DFT results

When Sb incorporated on the S sublattice (next to 6 Sr) in Sr4PbS5 (strontium lead sulfide) (#139) (1-in-25 replacement) is calculated with HSE (remark: doubtful: it includes the strain energy of another functional's geometry), the substitution energy E_sub is 4.40 eV.
When the (100) facet of SrMoNiP2 (strontium molybdenum nickel phosphide) (#119) (d_slab = 7.8 Å) is calculated with BLYP, the DOS near E_F (about ±0.2 eV) is 0.535 states/eV per atom.
When S incorporated on the Br sublattice in ordered CsCl0.75Br0.25 (#221) (1-in-4 replacement) is calculated with r²SCAN, the a is 7.079 angstrom, the average nearest-neighbor distance at the 6-coordinate dopant site is 3.506 angstrom and the relative change in volume per atom is -0.571 %.
We ran r²SCAN+SOC on a neutral native S interstitial in Sc6ZrS8 (scandium zirconium sulfide) (#225) (30 atoms per supercell) and found that its DOS near E_F (about ±0.4 eV) is 0.433 states/eV per atom.